{"compound": "Si", "space_group": "Fd-3m", "system": "mode I cleavage on (311), cut between atomic planes 0.41 Å apart", "method": "r2SCAN", "remark": "on a k-mesh that may miss the band edges", "theoretical energy gap Eg with the separation across the cleavage plane rigidly increased by 0.15 Å [eV]": 0.81, "theoretical energy gap Eg with the separation across the cleavage plane rigidly increased by 0.3 Å [eV]": 0.73, "theoretical energy gap Eg with the separation across the cleavage plane rigidly increased by 0.45 Å [eV]": 0.61, "theoretical energy gap Eg with the separation across the cleavage plane rigidly increased by 0.6 Å [eV]": 0.46, "theoretical energy gap Eg with the separation across the cleavage plane rigidly increased by 0.8 Å [eV]": 0.25, "theoretical energy gap Eg with the separation across the cleavage plane rigidly increased by 1.05 Å [eV]": 0.00}
{"compound": "GaN", "space_group": "P63mc", "system": "ordered alloy with Si substituting for 1 of 8 N atoms, wurtzite structure, neutral Ga8N7Si cell of symmetry P3m1, in tension along [0001], other stresses relaxed", "method": "HSE06 on r2SCAN geometries", "remark": "on a coarse k-mesh that may miss the band edges", "E_LUMO − E_HOMO at the r²SCAN σ_max (0 in case of carrier doping by the impurity) [eV]": 0.00}